## F-terminated m-HfO₂(-111) (18.3 F nm⁻²), ligand transfer F* + Si(CH3)4 → CH3* + SiF(CH3)3, which hands CH3 to a top Hf atom (originally bonded to 5 F and 3 O), cell area 1.31 nm²
RPBE//r²SCAN+rVV10 results
remark: r2SCAN+rVV10 missed its lab check on barriers; a higher saddle may lie on the way; other bonds change too; the product has a lower form; the starting site has a lower form; the surface is metastable, as it has a lower form
Ea,overall (largest rise from any state to a later one, incl. desorption): 2.92 eV